vacancy (CN = 4 site) neighboring Sc (HfO₂ host, Δμ(O) = −3 eV) was studied in VASP (PBEsol, Makov-Payne), where its thermal depth of the first trapped electron equals 1.47 eV, its relaxation energy (1st e⁻) equals 1.07 eV and its effective U equals 0.408 eV.